Computed values

According to r2SCAN, EuCu4Al8 [#139] has a B_0 of 107 GPa.

According to r2SCAN, Ca3Ni8Pd [#166] has a B_0 of 115 GPa.

At the r²SCAN+rVV10 level, Sr2CoRhSi2 [#115] shows a B_0 of 42 GPa.

At the r2SCAN level, Y5Cu4Ga [#123] shows a B_0 of 74 GPa.